At the r²SCAN on r²SCAN+rVV10 geometries level, a surface Ge atom (bonded to 3 Ge, and to C of the adsorbate; 0.4 Å below the adsorbate-free surface's top heavy atom) beside reacted GaMe3 (split into C2H6Ga (on Ge) and CH3 (on Ge)) on pristine p(2×2)-reconstructed Ge(100) with buckled dimers (adsorbate coverage of 0.78 per nm²) (remark: other products may be lower) shows a ground-state Bader charge of Ge of 0.40 e and a final-state Bader charge of Ge, including the core-hole charge of 0.07 e.